Calculated properties

Formula  System  Theory  Remark  Vertical level above valence band (charge 0 to +1) [eV]  Vertical level below conduction band (charge 0 to +1) [eV]
melt-quenched amorphous Al₂₈.₅₇Mg₁₄.₂₉O₅₇.₁₄  Cl at an interstitial site (Clᵢ), average over sites  HSE06  this method missed its lab check; a learned potential made the glass; only 1 of 6 sites gave a value  -0.64  5.99